Computed values

uncovered (111) face of CoSi2 with a terminal silicon–cobalt–silicon trilayer, surface Co atom (bonded to 7 Si, and to 2 C of the adsorbate; 0.4 Å below the adsorbate-free surface's top heavy atom; one of 3 alike) beside intact adsorbed benzene, adsorbed at an areal density of 0.91/nm² | RPBE ΔSCF on r2SCAN+rVV10 geometries (remark: its lab check passed, but had no case like this; its calibration, in a metal, may not carry over) | Co 2p3/2 core-level binding energy relative to E_F (calibrated against one experimental peak) 778.69 eV
pristine cobalt (0001) substrate, surface Co atom (bonded to 9 Co, and to O of the adsorbate; 0.1 Å above the adsorbate-free surface's top heavy atom; one of 2 alike) beside intact adsorbed acetylacetone (enol), adsorbed at an areal density of 1.19/nm² | PBEsol ΔSCF on r2SCAN+rVV10 geometries (remark: its lab check passed, but had no case like this; its calibration, in a metal, may not carry over; about the mean of a spin-split line) | Co 2p3/2 core-level binding energy relative to E_F (calibrated against one experimental peak) 778.14 eV